DFT results

Formula  Symmetry  Method  Formation energy per atom [eV atom⁻¹]
Cr2GaGe  Cmcm  r2SCAN  0.04